Computed values

r²SCAN predicts that Ca2Ag3AlGe4 (space group P-4m2) has a shortest Ag–Ge bond length of 2.52 angstrom, a shortest Al–Ge bond length of 2.63 angstrom and a shortest Ca–Ge bond length of 3.21 angstrom.
r²SCAN gives LaCo6Ga6 (space group Immm) a shortest Co–Co distance of 2.49 angstrom, a shortest Co–Ga bond length of 2.52 angstrom and a shortest La–Ga bond length of 3.00 angstrom.
r²SCAN predicts that Hf3PdPt2In2Al (space group Amm2) has a shortest Pd–Al bond length of 2.50 angstrom, a shortest Pt–Al bond length of 2.64 angstrom, a shortest Pd–In bond length of 2.70 angstrom and a shortest Hf–Pt bond length of 2.76 angstrom.
r²SCAN gives Ta6Cu8Be15 (space group Fm-3m) a shortest Be–Be distance of 2.20 angstrom, a shortest Cu–Be bond length of 2.29 angstrom and a shortest Ta–Be bond length of 2.64 angstrom.
r²SCAN gives LiSi2BO6 (space group P21) a shortest B–O bond length of 1.46 angstrom, a shortest Si–O bond length of 1.60 angstrom and a shortest Li–O bond length of 1.95 angstrom.
r²SCAN predicts that Nb5Au (space group Cmmm) has a shortest Nb–Nb distance of 2.77 angstrom and a shortest Nb–Au bond length of 2.88 angstrom.
r²SCAN predicts that Cr4Rh3Ir2 (space group C2/m) has a shortest Cr–Rh bond length of 2.64 angstrom and a shortest Cr–Ir bond length of 2.65 angstrom.
r²SCAN gives Y4GaSnN (space group Cmcm) a shortest Y–N bond length of 2.32 angstrom, a shortest Y–Ga bond length of 3.08 angstrom and a shortest Y–Sn bond length of 3.11 angstrom.
r²SCAN+rVV10 gives La4GeP2S (space group P2/m) a shortest La–P bond length of 3.00 angstrom, a shortest La–Ge bond length of 3.04 angstrom and a shortest La–S bond length of 3.04 angstrom.
r²SCAN+rVV10 gives La4PNSe2 (space group P2/m) a shortest La–N bond length of 2.72 angstrom, a shortest La–P bond length of 2.89 angstrom and a shortest La–Se bond length of 3.01 angstrom.
r²SCAN+U+rVV10 gives MnGeO2 (space group P21) a shortest Ge–O bond length of 1.89 angstrom and a shortest Mn–O bond length of 2.06 angstrom.
r²SCAN predicts that NiCo2S4 (nickel cobalt sulfide) (space group P4122) has a shortest Co–S bond length of 2.20 angstrom and a shortest Ni–S bond length of 2.29 angstrom.
r²SCAN predicts that Cs2KNp3O12 (space group R-3m) has a shortest Np–O bond length of 1.81 angstrom, a shortest K–O bond length of 2.87 angstrom and a shortest Cs–O bond length of 3.09 angstrom.
r²SCAN+rVV10 predicts that Ca3CeTh2P6 (space group C2/m) has a shortest Ce–P bond length of 2.86 angstrom, a shortest Th–P bond length of 2.89 angstrom and a shortest Ca–P bond length of 2.97 angstrom.
r²SCAN+rVV10 predicts that CaSn2Bi (space group P4/mmm) has a shortest Ca–Bi bond length of 3.31 angstrom and a shortest Sn–Sn distance of 3.31 angstrom.
r²SCAN gives FrTlCuF6 (space group Imma) a shortest Cu–F bond length of 1.87 angstrom, a shortest Tl–F bond length of 2.15 angstrom and a shortest Fr–F bond length of 3.28 angstrom.
r²SCAN predicts that Ba3Cu4Zn2 (space group C2/m) has a shortest Cu–Zn bond length of 2.45 angstrom, a shortest Cu–Cu distance of 2.50 angstrom and a shortest Ba–Cu bond length of 3.15 angstrom.
r²SCAN predicts that La3Pt2AuIn3 (space group P-62m) has a shortest Au–In bond length of 2.87 angstrom, a shortest Pt–In bond length of 2.97 angstrom and a shortest La–Pt bond length of 3.13 angstrom.
r²SCAN gives Zr2N (space group I41/amd) a shortest Zr–N bond length of 2.24 angstrom.
r²SCAN+rVV10 predicts that Tl4AsI7 (space group C2/m) has a shortest As–I bond length of 2.83 angstrom and a shortest Tl–I bond length of 3.35 angstrom.
r²SCAN+rVV10 predicts that C16H15BrN2O (space group P-1) has a shortest H–N bond length of 1.02 angstrom, a shortest C–H bond length of 1.08 angstrom, a shortest C–O bond length of 1.24 angstrom, a shortest C–N bond length of 1.36 angstrom, a shortest C–C distance of 1.38 angstrom and a shortest C–Br bond length of 1.90 angstrom.
r²SCAN+rVV10 gives C14H10N6O4Zn (space group Cc) a shortest N–H bond length of 1.04 angstrom, a shortest C–H bond length of 1.08 angstrom, a shortest C–O bond length of 1.25 angstrom, a shortest N–N distance of 1.30 angstrom, a shortest C–N bond length of 1.36 angstrom and a shortest Zn–N bond length of 2.08 angstrom.
r²SCAN gives MgTi2Ir2CuAl2 (space group P-4m2) a shortest Cu–Al bond length of 2.62 angstrom, a shortest Ir–Al bond length of 2.62 angstrom, a shortest Ti–Ir bond length of 2.63 angstrom and a shortest Mg–Ti bond length of 2.68 angstrom.
r²SCAN gives RbMnTc2O8 (space group P-3) a shortest Tc–O bond length of 1.72 angstrom, a shortest Mn–O bond length of 2.07 angstrom and a shortest Rb–O bond length of 3.08 angstrom.
r²SCAN gives MoRhP2 (space group P63/mmc) a shortest Rh–P bond length of 2.41 angstrom and a shortest Mo–P bond length of 2.47 angstrom.
r²SCAN+rVV10 gives Rb3SbO4 (space group I-42m) a shortest Sb–O bond length of 1.89 angstrom and a shortest Rb–O bond length of 2.74 angstrom.
r²SCAN+rVV10 gives BaGdAgS3 (space group Cmcm) a shortest Ag–S bond length of 2.50 angstrom, a shortest Gd–S bond length of 2.79 angstrom and a shortest Ba–S bond length of 3.10 angstrom.
r²SCAN predicts that CrMnCo2 (space group P4/mmm) has a shortest Cr–Co bond length of 2.46 angstrom and a shortest Mn–Co bond length of 2.46 angstrom.
r²SCAN gives YScZn17 (space group R3m) a shortest Zn–Zn distance of 2.50 angstrom, a shortest Sc–Zn bond length of 2.97 angstrom and a shortest Y–Zn bond length of 3.07 angstrom.
r²SCAN+rVV10 predicts that K2ScPaTe4 (space group P2/m) has a shortest Sc–Te bond length of 2.99 angstrom, a shortest Pa–Te bond length of 3.11 angstrom and a shortest K–Te bond length of 3.40 angstrom.
r²SCAN gives Ce3Sn (space group Pm-3m) a shortest Ce–Ce distance of 3.45 angstrom and a shortest Ce–Sn bond length of 3.45 angstrom.
r²SCAN gives Ca2NiZn (space group Amm2) a shortest Ni–Zn bond length of 2.39 angstrom, a shortest Ca–Ni bond length of 2.98 angstrom and a shortest Ca–Zn bond length of 3.00 angstrom.